Simulation summary

Rb2ReI6 (Fm-3m)
functional: r²SCAN+SOC
remark: not the ground state
net magnetization: 0.33 μ_B/atom

PuCu2Si2 (I4/mmm), (100) slab, 3.9 Å thick
functional: PBEsol+SOC
remark: not the ground state
net magnetization: 0.96 μ_B/atom

NbVFe2 (P4/mmm), (110) slab, 7.9 Å thick
functional: DFT (PBEsol)
remark: doubtful
net magnetization: 0.25 μ_B/atom

CoNiCu2 (C2/m)
functional: DFT (PBEsol)
net magnetization: 0.53 μ_B/atom

RuCoPbO6 (P312), (11-20) surface, 5.0 Å film
functional: HSEsol
net magnetization: 0.33 μ_B/atom

MgZrAg, (110) thin film, thickness t ≈ 12 Å (ordered-cell indices), Cu substitution at the outermost Ag sites
functional: DFT (r2SCAN)
net magnetization: 0.10 μ_B/atom

CaIr2O6 (P-31m)
functional: r²SCAN+D3(BJ)-ATM
net magnetization: 0.44 μ_B/atom

GdP, (001) film, about 8 Å thick, with La for the outermost Gd
functional: WC
net magnetization: 1.16 μ_B/atom

MoCo3Ni4 (I4/mmm), (100) slab, 3.5 Å thick
functional: DFT (PBEsol)
remark: doubtful
net magnetization: 0.43 μ_B/atom

CoNi3 (R-3m), (10-10) slab, 4.9 Å thick
functional: DFT (r2SCAN)
net magnetization: 1.05 μ_B/atom

Ti2NbVPt12 (I4/mmm)
functional: mBEEF
remark: doubtful: the cell isn't fully relaxed
net magnetization: 0.15 μ_B/atom

TbScGe, (001) thin film, around 8 angstroms thick, outermost terbium swapped out for erbium
functional: DFT (PBEsol)
net magnetization: 0.76 μ_B/atom

InCrS3 (Cmc21)
functional: hybrid DFT (HSE06)
net magnetization: 0.60 μ_B/atom

Na3VBr6 (C2)
functional: hybrid DFT (HSE06)
net magnetization: 0.20 μ_B/atom

Co3Ni3Cu (P63/m), (10-10) surface, 11.3 Å film
functional: mBEEF
net magnetization: 1.13 μ_B/atom

IrCo4Ag3 (P3m1), (11-20) slab, 6.7 Å thick
functional: r²SCAN+rVV10
net magnetization: 1.06 μ_B/atom

Fe3PtNi2, (110) film, about 7 Å thick (on the ordered crystal's own axes), with W for the outermost Fe
functional: hybrid DFT (HSE06)
net magnetization: 0.56 μ_B/atom

Pd2Ni (I4/mmm), (100) slab, 4.1 Å thick
functional: DFT (PBEsol)
net magnetization: 0.58 μ_B/atom

Y4Ni2Si3Ge (Cm)
functional: rVV10
net magnetization: 0.10 μ_B/atom

Fe5Co3 (I4/mmm)
functional: DFT (PBEsol)
net magnetization: 2.28 μ_B/atom

Zr3VS8 (R-3m), 2D form, 2-layer stack
functional: DFT (PBEsol)
net magnetization: 0.08 μ_B/atom

PuOsB4 (Cmmm)
functional: DFT (PBEsol)
remark: not the ground state
net magnetization: 0.75 μ_B/atom

NiV2O6 (Amm2), (010) slab, 5.3 Å thick
functional: HSEsol
net magnetization: 0.22 μ_B/atom

KRhF6 (R-3), (11-20) slab, 3.7 Å thick
functional: hybrid DFT (HSE06)
net magnetization: 0.25 μ_B/atom

RhWO5 (Pmma)
functional: DFT (r2SCAN)
net magnetization: 0.10 μ_B/atom

LaTiGe (P4/nmm)
functional: DFT (PBEsol)
remark: doubtful
net magnetization: 0.04 μ_B/atom

Sc4Mn4Si3Ge (Pm)
functional: hybrid DFT (HSE06)
net magnetization: 1.29 μ_B/atom

SrVO3 (P21/m), (010) slab, 4.0 Å thick
functional: r²SCAN+D3(BJ)-ATM
net magnetization: 0.20 μ_B/atom

MnBiS2 (C2/m)
functional: hybrid DFT (HSE06)
net magnetization: 1.02 μ_B/atom

ScMnGe (I4/mmm)
functional: DFT (PBEsol)
net magnetization: 0.53 μ_B/atom

FeRhPd (P4/nmm), (100) slab, 4.0 Å thick
functional: DFT (r2SCAN)
net magnetization: 1.60 μ_B/atom

RhPtNi2 (I-4m2), (100) slab, 7.3 Å thick
functional: optB88-vdW
net magnetization: 0.49 μ_B/atom